Calculated properties

PBEsol predicts that Mg2GeSiAs4 (No. 82) (at the lattice parameters of Mg2SnSiAs4) has a lowest ω_opt(Γ) (< 0 if imaginary) of 74.50 cm⁻¹.
PBEsol predicts that AgCuSn2 (No. 123) has a lowest ω_opt(Γ) (< 0 if imaginary) of 28.97 cm⁻¹.
Experimentally, GeTe (R3m) has a thermal conductivity of 3 W/(m K) (1e+21 carriers per cm³, 300 K, lattice part, pristine, p-type). PBEsol predicts that alpha-germanium monotelluride has a lowest ω_opt(Γ) (< 0 if imaginary) of 75.66 cm⁻¹ and a lattice thermal conductivity parallel to c (300 K) of 3.555 W/mK.
PBEsol gives ZrSn2GeO8 (I-4) a lowest ω_opt(Γ) (< 0 if imaginary) of 58.36 cm⁻¹, an average electronic part of the relative permittivity of 5.232, a polarization-averaged long-wavelength refractive index of 2.287 and a refractive index difference ne − no of -0.048.